Calculated properties

compound, space group, case, functional, remark, result
epsilon1-copper germanide, -, -, DFT-r2SCAN, without LO-TO splitting, ω_max(Γ) 241 cm-1
VMo3N4, P-6m2, -, DFT-PBEsol, -, lowest zone-center optical phonon frequency (negative if imaginary) 132.4 cm-1; phonon-limited basal-plane resistivity at room temperature 13.34 micro-ohm cm; phonon-limited electrical resistivity ρc at room temperature 67.33 micro-ohm cm; electron-phonon coupling constant λ 0.652; conduction-electron mean free path at room temperature 4.937 nm
HfZrVN2, #160, -, PET-OMAD-S (machine-learned potential), -, lowest zone-center optical phonon frequency (negative if imaginary) 97.09 cm-1
LaHfNO2, #24, -, DFT-r2SCAN, -, formation enthalpy -3.1 eV/atom
ZnGa4P4S, #160, +0.5% biaxial strain parallel to (11-20), MACE-MPA-0 (machine-learned potential), -, strain energy per atom 0.479 meV per atom; average of the two in-plane principal stresses (tension taken as positive) 0.731 GPa
SrH2PbO2BrCl, #8, +3% axial strain along [100] at fixed cross-section, DFT-PBEsol, -, lowest zone-center optical phonon frequency (negative if imaginary) 44.57 cm-1; mean electronic dielectric constant ε∞ 3.860; polarization-averaged long-wavelength refractive index 1.965
MgYPdAg, #160, in the unit cell of MgLaPdAg, WC, -, density of states N(E) averaged over approximately EF ± 0.2 eV 0.609 states/eV per atom; average vF 5.376 10⁵ m/s
AgSn2, #140, -, PBEsol+SOC, -, density of states N(E) averaged over approximately EF ± 0.2 eV 0.406 states/eV per atom
LaPtGe2Si, #107, in the unit cell of LaNiGe2Si, DFT-r2SCAN, -, room-temperature resistivity 17 micro-ohm cm
arsenic triselenide, #12, +3% axial strain along [100] at fixed cross-section, r2SCAN+D3(BJ), -, lowest zone-center optical phonon frequency (negative if imaginary) 43.37 cm-1
ZrTiW, Imma, -, DFT-PBEsol, -, lowest zone-center optical phonon frequency (negative if imaginary) 104.0 cm-1; electron-phonon coupling constant λ 0.637; conduction-electron mean free path at room temperature 2.057 nm
FrBrCl, #12, -, DFT-r2SCAN, without LO-TO splitting, ω_max(Γ) 235 cm-1
Tl2Ga2AlSb5, R3m, -, HSEsol, -, average volume per atom 31 Å³/atom
MgCu3In2, P-3m1, -, DFT-HSE06, -, calculated band gap 0.0 eV
manganese aluminum, #221, +0.8% biaxial strain parallel to (110), DFT-HSE06, -, magnetization M 1.8 μB per atom
PbHg2ZnTe4, #160, -, DFT-PBEsol, -, average volume per atom 35 Å³/atom